## rock-salt AlAs, (001)-oriented surface, 7.9 Å film
PBEsol+SOC results
work function φ: 4.86 eV

## bcc Fe, (110)-oriented surface, 17.7 Å film
DFT-r2SCAN results
work function φ: 4.87 eV
expt.: work function 5.05 eV (bcc, single crystal, (110) face)

## PbSnGeTe4 (R3m), two-dimensional crystal, 1 layer
DFT (LDA) results
remark: doubtful
work function φ: 5.42 eV

## BiSbTe3, neutral Te-on-Bi antisite in a sheet, 20-atom cell
LAK results
remark: doubtful
work function φ: 4.58 eV

## 4Hb-TaSe2, two-dimensional crystal, 1 layer
PBE+D3(BJ) results
work function φ: 4.63 eV

## FeSe, (10-10) film, about 10 Å thick, with S for the outermost Se
DFT (LDA) results
work function φ: 5.23 eV

## LiPdGa2 (Fm-3m), (110) surface, 8.8 Å film
DFT-PBE results
work function φ: 3.67 eV

## GaAl5 (C2/m), (100)-oriented surface, 6.0 Å film
DFT-r2SCAN results
work function φ: 4.46 eV

## AuInSe2, sheet
DFT-PBEsol results
remark: doubtful
work function φ: 4.52 eV

## IrInBi (F-43m), (110) surface, 11.4 Å film
DFT (LDA) results
work function φ: 4.62 eV

## YAs, (001) surface slab, about 12 Å thick, with Sc for the outermost Y
DFT-PBE results
work function φ: 4.44 eV

## L10-ordered MnGa, (110)-oriented surface, 13.4 Å film
DFT-PBE results
work function φ: 4.55 eV